DFT results

| crystal | space group | method | result |
|---|---|---|---|
| MoNBr₂ | Ama2 | r2SCAN+U+rVV10 | energy of formation -0.3 eV/atom |
| Co₂Al₂S₅ | P3m1 | r2SCAN+rVV10 | density 3.32 g/cm³; energy above competing phases 94 meV/atom; cohesive energy 4.49 eV/atom; states at Fermi level 0.09 per eV per atom |